chlorine substituted for silicon at the (114)[1-10] symmetrical tilt grain boundary in C11b-structured WSi$_2$, most stable site, one solute atom per 0.82 nm² / DFT (r2SCAN) / nearest W neighbour distance from the Cl solute 2.29 Å / nearest Si neighbour distance from the Cl solute 2.68 Å / Bader charge of solute Cl -0.72 e / chlorine solute atomic volume from Voronoi analysis 16.2 Å^3